DFT results

[HSE06 ΔSCF on r2SCAN+rVV10 geometries] α-cristobalite SiO2(101) with 4.9 single silanols per nm², C atom (bonded to 3 H and C; one of 2 alike) of intact adsorbed GaMe2(OiPr), coverage 0.61 per nm² (remark: its lab check passed, but had no case like this): C 1s binding energy (referenced to the vacuum level of the adsorbate-free surface, calibrated to one measured line) = 290.09 eV